According to hybrid DFT (HSE06), Zn2SSe (I-42d, #122) (biaxial ε∥ = -1%, (110) plane) has a length of lattice vector a of 5.557 angstrom, a unit-cell parameter c of 11.00 angstrom, a ρ_calc of 4.728 g/cm3, a ⟨dNN⟩ of 2.370 angstrom, a d_min(Zn–first shell) of 2.344 angstrom and a first-shell Zn bond distance (max.) of 2.456 angstrom.